Calculations on Sn$_2$PtS$_5$Se in P3m1 (under uniaxial strain of +1% in the [0001] direction) with HSE06@PBE yield a computed energy band gap of 1.17 eV.
Calculations on an ultrathin sheet of Sb$_2$Se$_3$ with DFT-LDA yield a computed energy band gap of 0.45 eV.
With DFT-LDA, we obtain for LiPdGa$_2$ in Fm-3m a computed energy band gap of 0.00 eV.
Calculations on HfZrCl$_8$ in P2 ((001) plane strained biaxially by +3%, remaining dimensions unchanged) with HSE06@PBE yield a computed energy band gap of 5.29 eV.
With DFT-LDA, we obtain for Fe$_2$PtMn$_9$ in P4/mmm (keeping the Fe$_2$PtNi$_9$ lattice) (remark: doubtful) a computed energy band gap of 0.00 eV.
With WC, we obtain for Sc3AlN4 in Cmmm a computed energy band gap of 0.24 eV.
With DFT (PBEsol), we obtain for GeSiO$_4$ in C222$_1$ (under uniaxial strain of +1% in the [001] direction) a computed energy band gap of 4.16 eV.
With PBE+D3(BJ), we obtain for In$_2$Ga$_2$N$_3$As in P3m1 a computed energy band gap of 0.00 eV.
Calculations on MgTi$_2$O$_4$ in Fd-3m (P = 5 GPa) with DFT (PBEsol) yield a computed energy band gap of 0.00 eV.
Calculations on Sr$_2$HfSnO$_6$ in P4/mmm with DFT (PBEsol) yield a computed energy band gap of 2.70 eV.
Calculations on O2-type CoLiO2 (under biaxial strain of -0.75% in the (0001) plane) with hybrid DFT (HSE06) yield a computed energy band gap of 4.25 eV.
With PBE0@PBE, we obtain for MgCdTe$_2$ in P3m1 (under uniaxial strain of +3% in the [11-20] direction) a computed energy band gap of 2.80 eV.